- (01-12) NiZr(BO3)2 surface (space group R-3, No. 148), against: GaAs: band alignment (HSE06, as a correction to r2SCAN+U) (remark: about 1.9 eV less on a face of like energy) HSE06 VBO for holes coming from GaAs 3.48 eV
- Gd2Mo3O12 (space group C2/c), (11-1) surface: band alignment (HSE06, as a correction to r2SCAN) (remark: about 0.7 eV less on a face of like energy) HSE06 VBO for holes coming from GaAs 4.27 eV
- (0001) SrNi4O8 surface (space group R-3m, No. 166): band alignment (HSE06, as a correction to r2SCAN+U) (remark: about 3.3 eV more on a face of like energy) HSE06 VBO for holes coming from GaAs -2.06 eV